DFT results

According to r²SCAN, the (201) surface of ScNiSi [Pnma] (no spin) has a surface formation energy of 1.83 J/m^2.
According to HSE06, on the structure from r²SCAN, of the electrons alone, at long wavelengths, FeZrSbO6 [P21/c] has a refraction index of 2.148 and a birefringence Δn of 0.058.
At the Boltzmann equation in r²SCAN+rVV10 level, orthorhombic CsMgAlF6 [No. 74] shows a Wigner coherence term as a fraction of the total lattice thermal conductivity at 300 K (r2SCAN, Boltzmann transport) of 19.91 %, a highest-to-lowest directional ratio of lattice thermal conductivity κ_l at 300 K obtained by solving the BTE with r2SCAN force constants of 1.48, a smallest principal value of the lattice thermal conductivity tensor at 300 K from the Boltzmann transport equation with r²SCAN of 2.07 W/m·K, an average phonon broadening relative to mode frequency at 300 K from the BTE with the r2SCAN functional of 2.59 % and a mean phonon thermal conductivity κ_ph at 300 K calculated using r2SCAN with van der Waals corrections of 2.53 W/m·K.
According to Boltzmann equation in the hybrid HSE06, with Cd's mass set to 200.6, rhombohedral Ca4CdSe5 [No. 160] (temperature: 300, grain: 20, mass of: Cd, mass: 200.6) has a mean LTC at 300 K and 20 nm grain size from BTE calculations with the HSE06 hybrid functional after changing one element's atomic mass of 1.56 W/m·K.
According to r²SCAN, tetragonal TbAgSb2 [No. 129] has a shear modulus μ of 34 GPa and a Young's modulus of 88 GPa.
According to r²SCAN with the coupling to phonons, HfSi2 [P6222] has a r2SCAN Sommerfeld coefficient of 3.37 mJ/(mol K²).
According to HSE06, on the structure from r²SCANh, 3R-AgGaO2 has an electronic contribution to the relative permittivity at the HSE06 level of 5.07.
According to r²SCAN, the (010) surface of Hf3O3N2 [Cmcm] has a surface formation energy of 1.29 J/m^2.
At the r²SCAN level, trigonal MgGeTeO6 [No. 163] shows an ε_elec from r2SCAN of 3.47.
At the HSE level, half-Heusler ScRhTe shows a calculated direct band gap of 0.99 eV and a calculated electronic band gap E_g with SOC included of 0.91 eV.
According to G0W0 from r²SCAN, with spin-orbit coupling where it matters, at 300 K, orthorhombic Li2HfO3 [No. 65] has a p-type DOS effective mass m_d* at the G₀W₀ level of 3.46 mₑ.
According to r²SCAN, W6Mo [R-3] has an incompressibility of 313 GPa.